DFT results

| Crystal | Case | Theory | Shortest adsorbate-surface W(ads)···Cl(surf) contact (non-bonded) [Å] | Largest Δd(W-F) on adsorption [Å] |
|---|---|---|---|---|
| WF6 on Ge(111) terminated by one Cl atom per surface Ge atom | coverage 0.80 per nm², intact | r2SCAN+rVV10 | 4.29 | 0.001 |